formula  case  functional  remark  result
substitutional nitrogen impurity (N_O) in amorphous InGaZnO4 prepared by melt quenching at 270 K/ps  charge +1, as N bonded to an O, with O bonded to Ga at 1.91 Å, In at 2.19 Å, and N bonded to Ga at 1.90 Å, In at 2.20 Å, In at 2.26 Å  DFT-r2SCAN  a learned potential made the glass  O-N bond length 1.560 Å; highest local vibrational mode frequency of the defect (harmonic, frozen host) 792 cm^-1; Bader charge of that O -0.95 e; Bader charge of that N -0.89 e
amorphous SiO2 surface bearing 4.1 OH groups per nm²  H2 adsorbed on a full inhibitor layer of hexamethyldisilazane (bound by SiMe3(NHSiMe3) + H* → SiC3H9* + SiC3H11N; 2.8 per nm²), 1.45 nm² slab cell, gas phase at 10 Pa  transition-state theory on rev-vdW-DF2//r²SCAN+rVV10  r2SCAN+rVV10 missed its lab check on layers' densities and losses; one patch of a glass that a learned potential made; the slab has a lower form  log10 θ_mol,eq (fractional, non-reactive) at 250 °C -6.6